| compound | space group | case | expt. | method | remark | result |
|---|---|---|---|---|---|---|
| BaCdPt | P4/nmm, No. 129 | - | - | GGA-PBEsol | without LO-TO splitting | highest phonon wavenumber at q = 0 (without LO–TO splitting) 131 cm⁻¹ |
| Ca₂MoO₆Sc | C2/m, No. 12 | - | - | GGA-PBEsol | - | optical reflectivity at a wavelength of 589 nm 13.69 %; refractive index at a wavelength of 589 nm 2.174; Im(ñ) at 589 nm 0.016; refractive index at a wavelength of 193 nm 2.131 |
| CoLiSnTi | F4̄3m, No. 216 | - | - | DD-r2SCANH | - | theoretical minimum direct band gap 1.880 eV |
| AlGa₄In₃P₈ | Pm, No. 6 | - | - | HSE06@PBE | - | theoretical band gap Eg 1.80 eV |
| BeCl₆GeKNa | R3, No. 146 | +1% (0001) biaxial strain | - | HSE | - | out-of-plane strain normal to (0001) -1.460 % |
| Mg₂SiO₄ (magnesium orthosilicate) | P3̄m1, No. 164 | -0.75% uniaxial strain parallel to [11̄00] | unstrained Mg2SiO4 (forsterite, Pnma): band gap 8.8 eV | GGA-PBEsol | - | theoretical band gap Eg 4.70 eV |
| CrF₆Ti | R3̄, No. 148 | - | - | PET-OMat-S (machine-learned potential) | doubtful: it relaxed to a cell whose proportions differ from the given one's by over 8% | wavenumber of the lowest-lying optical phonon at the Brillouin zone centre (negative if imaginary) -235.0 cm⁻¹ |
| CaSrP2Te3Se3 | P1 | - | - | PET-MAD-S 1.6+D3(BJ) (machine-learned potential) | - | GH 9.14 GPa; polycrystalline Young's modulus (Hill) 24.42 GPa; Poisson's ratio (Voigt–Reuss–Hill average) 0.335 |
| Co₃IrNi₂ | P2/m, No. 10 | - | - | PET-OMat-S (machine-learned potential) | - | bulk modulus B 183 GPa |
| Nb4Co3Ni3Ga2 | Pm | - | - | rMS-RPBEl | doubtful: it includes the strain energy of another functional's geometry | E_form -0.31 eV/atom |
| NiTa | Pm3̄m, No. 221 | lattice parameters set to TaCu values | - | HSE | - | total magnetic moment per atom 0.49 μ_B/atom |
| Ba3GeO5 | P-43m | - | - | rigid-ion Morse (force field) | without LO-TO splitting | highest phonon wavenumber at q = 0 (without LO–TO splitting) 878 cm⁻¹ |
| Pb3SnTe4 | C2/m | - | - | r²SCAN | - | lattice parameter a 15.23 Å; lattice constant b 4.592 Å; unit cell dimension c 7.958 Å; density 7.578 g/cm3; average nearest-neighbor distance 3.223 Å; angle β between the conventional lattice vectors a and c 100.1 degrees |
| ordered Hf₀.₂₅Ti₀.₇₅Se₂ | C2/m, No. 12 | +0.75% (001) biaxial strain | - | PET-MAD-S 1.6 (machine-learned potential) | - | mean atomic volume 23.0 Å³/atom |
| SiO₂ (silica) | Cc, No. 9 | - | - | GLLB-SC | doubtful | reciprocal of the direction-averaged inverse hole effective mass 2.584 mₑ |
| BaSrPt2Pb6 | Amm2 | on the lattice of BaSrPt2Sn6 | - | GGA-PBEsol | - | density of states N(E) averaged over approximately EF ± 0.2 eV 0.368 states/eV per atom |